olivine-type Ca2GeS4
functional: HSE06
electronic contribution to the dielectric constant: 4.17
optical index n: 2.04
birefringence: 0.095
below-gap reflectance: 0.117
α_e: 21.5 Å³ per formula unit

cubic double perovskite BiF6NaRb2
functional: r²SCAN
remark: has imaginary modes
electronic contribution to the dielectric constant: 2.24
optical index n: 1.50
birefringence: 0.000
below-gap reflectance: 0.040
α_e: 12.6 Å³ per formula unit
wavenumber of the highest-lying longitudinal polar phonon: 428 1/cm

Na2Hf(OH)6 (R-3)
functional: HSE06
electronic contribution to the dielectric constant: 2.50
optical index n: 1.58
birefringence: 0.022
below-gap reflectance: 0.051
α_e: 11.3 Å³ per formula unit

In3AsSe3 (Cm)
functional: HSE06
electronic contribution to the dielectric constant: 7.46
optical index n: 2.73
birefringence: 0.076
below-gap reflectance: 0.215
α_e: 33.3 Å³ per formula unit

BBe2F2H4NO3 (R3)
functional: r2SCAN and r2SCAN+rVV10
electronic contribution to the dielectric constant: 2.23
lattice contribution to the static dielectric constant: 2.86
optical index n: 1.49
birefringence: 0.075
below-gap reflectance: 0.039
α_e: 7.44 Å³ per formula unit

Ge2LaO7Sc (C2)
functional: HSE06
electronic contribution to the dielectric constant: 3.37
optical index n: 1.84
birefringence: 0.062
below-gap reflectance: 0.087
α_e: 15.9 Å³ per formula unit

Cu2RbS4V (Ama2)
functional: HSE06
electronic contribution to the dielectric constant: 4.90
optical index n: 2.21
birefringence: 0.282
below-gap reflectance: 0.143
α_e: 24.8 Å³ per formula unit

Fe7O12Zn2 (I4_1/amd)
functional: HSE06
electronic contribution to the dielectric constant: 4.90
optical index n: 2.21
birefringence: 0.019
below-gap reflectance: 0.143
α_e: 30.7 Å³ per formula unit

Mg2CoH5 (P4/nmm)
functional: HSE06
electronic contribution to the dielectric constant: 6.27
optical index n: 2.50
birefringence: 0.357
below-gap reflectance: 0.184
α_e: 9.70 Å³ per formula unit

K3Ge(OH)S3·H2O (P-1)
functional: HSE06
electronic contribution to the dielectric constant: 3.01
optical index n: 1.73
birefringence: 0.112
below-gap reflectance: 0.072
α_e: 22.2 Å³ per formula unit

olivine-type Mg2S4Si (Pnma)
functional: r²SCAN
electronic contribution to the dielectric constant: 4.61
lattice contribution to the static dielectric constant: 4.42
optical index n: 2.15
birefringence: 0.095
below-gap reflectance: 0.133
α_e: 18.3 Å³ per formula unit

NaO6Si2Ti (P-1)
functional: HSE06
electronic contribution to the dielectric constant: 2.99
optical index n: 1.73
birefringence: 0.034
below-gap reflectance: 0.071
α_e: 10.5 Å³ per formula unit